Simulation summary

Compound  Space group  System  Functional  Remark  Result
ruthenium metal (Ru)  Fm-3m, #225  interstitial boron at an intrinsic stacking fault on the (111) plane  RPBE on rescaled r²SCAN geometries (VASP)  not checked against measurements  minimum segregation energy over the fault sites (E_seg < 0 when bound) 0.852 eV; minimum segregation energy among sites near the fault, negative if attractive 0.071 eV
B_Ti defect at a depth of 2.8 Å in Si/Ti-terminated C54-TiSi2(131)  -  axes a < b < c, B relaxes off the site  RPBE on rescaled rev-vdW-DF2 geometries  the same calculation in rev-vdW-DF2 missed its lab check on pure metals; a host atom moved far off its site; metastable, as the impurity lies lower away from the site; reference state: metastable, as the impurity lies lower away from the site  segregation energy E_seg with respect to the same type of site at a depth of 4.6 Å (negative if this site is favoured) -0.61 eV
ruthenium aluminide (RuAl)  Pm-3m, #221  Si substituting for Al at the (110) antiphase boundary, with a shift of 1/2[1-11], after sliding sideways from the ideal structure  r2SCAN  not checked against measurements  ΔE_seg (site adjacent to the fault plane, nearest position, negative = segregation favored) 0.307 eV; minimum segregation energy among sites near the fault, negative if attractive 0.026 eV
InAs  F-43m  P on As's site at the coherent twin boundary on (111), a rotation twin, charge 0  PBEsol on r²SCAN geometries  not checked against measurements  ΔE_seg (site adjacent to the fault plane, nearest position, negative = segregation favored) 0.001 eV; minimum segregation energy among sites near the fault, negative if attractive -0.001 eV
one sulfur atom incorporated on the iridium sublattice of IrSi at 0.6 Å below the silicon-terminated (011) face  -  axes b < a < c, S relaxes off the site  rev-vdW-DF2  this method missed its lab check on pure metals; reference state: a whole plane shifted sideways, so it may depend on the slab's size  segregation energy E_seg with respect to the same type of site at a depth of 3.5 Å (negative if this site is favoured) -1.80 eV
silicon carbide (SiC)  F-43m, #216  Hf substituting for Si at the (110) antiphase boundary, after sliding sideways from the ideal structure, charge 0  PBEsol on r²SCAN geometries  not checked against measurements; the reference site may not be converged  ΔE_seg (site adjacent to the fault plane, nearest position, negative = segregation favored) 0.536 eV; minimum segregation energy among sites near the fault, negative if attractive -0.495 eV
Pt  Fm-3m  Zr on Pt's site at the coherent twin boundary on (111)  RPBE on r²SCAN geometries  not checked against measurements  ΔE_seg (site adjacent to the fault plane, nearest position, negative = segregation favored) -0.043 eV; minimum segregation energy among sites near the fault, negative if attractive -0.097 eV
indium(III) nitride (InN)  P6_3mc, #186  Sc replacing In at the I2 fault, (0001) plane,, charge 0  PBEsol on r²SCAN geometries  not checked against measurements  ΔE_seg (site adjacent to the fault plane, nearest position, negative = segregation favored) 0.050 eV; minimum segregation energy among sites near the fault, negative if attractive 0.005 eV
S_Co defect 0.1 Å beneath the Co/Si-terminated (100) surface of CoSi  -  S relaxes off the site  r²SCAN+rVV10 on rescaled rev-vdW-DF2 geometries  the same calculation in rev-vdW-DF2 missed its lab check on pure metals; the slab may have a lower magnetic state; metastable, as the impurity lies lower away from the site  segregation energy E_seg with respect to the same type of site at a depth of 4.3 Å (negative if this site is favoured) -5.13 eV
tantalum metal (Ta)  Im-3m, #229  Ru replacing Ta at the peak of the γ-surface path for a 1/2[1-11] displacement on (110)  PBEsol on r²SCAN geometries  not checked against measurements  ΔE_seg (site adjacent to the fault plane, nearest position, negative = segregation favored) 0.274 eV; minimum segregation energy among sites near the fault, negative if attractive 0.016 eV
cadmium telluride (CdTe)  F-43m, #216  lithium replacing cadmium at the intrinsic stacking fault on the (111) plane, charge -1  r2SCAN  not checked against measurements  dopant segregation energy at the site closest to the fault plane, taken from the side of the polar fault with the lower dopant energy, negative values meaning segregation is favored 0.016 eV; dopant segregation energy at the most favorable site near the fault, taken from the side of the polar fault with the lower dopant energy, negative values meaning segregation is favored 0.003 eV
aluminum nitride (AlN)  F-43m, #216  boron replacing aluminum at the intrinsic stacking fault on the (111) plane, charge 0  PBEsol on rescaled r²SCAN geometries (VASP)  not checked against measurements  ΔE_seg (site adjacent to the fault plane, nearest position, negative = segregation favored) -0.077 eV